DFT results

HSE06 hybrid DFT run on ordered Mg₀.₅Hg₀.₅Se [No. 115] (remark: doubtful: it includes the strain energy of another functional's geometry) finished: mixing energy relative to MgSe and HgSe in the F4̄3m structure = 7.877 meV per atom